First-principles data

When a neutral In-site vacancy (6-fold site) in a sheet of indium selenide (In3Se4) (In-rich case, periodic cell with 28 atoms) is calculated with rev-vdW-DF2 (remark: doubtful: it includes the strain energy of another functional's geometry), the ΔE_f is 1.1 eV.